Computed values

the elementary step SiH2I* + * → SiHI* + H* on Cu(111) was studied in optB88-vdW//rev-vdW-DF2 (remark: not checked against measurements), where its reaction energy with each species adsorbed separately equals 0.23 eV.
the dissociation of adsorbed CCN into adsorbed C2 and N on the Al/Sc-terminated Al3Sc(111) surface was studied in rev-vdW-DF2 (remark: not checked against measurements; the surface itself rearranges), where its reaction energy with each species adsorbed separately equals -0.43 eV.